DFT results

## Cs3YTa2O8 in P-3m1
r²SCAN results
main component Vzz of the EFG tensor at Y: 0.48 ×10²¹ V/m²
ηQ(Y): 0.00
main component Vzz of the EFG tensor at Ta: 1.17 ×10²¹ V/m²
ηQ(Ta): 0.00
Ta quadrupolar coupling constant CQ (absolute value): 89.6 MHz
position of the highest-frequency peak in the tantalum NQR spectrum: 19.2 MHz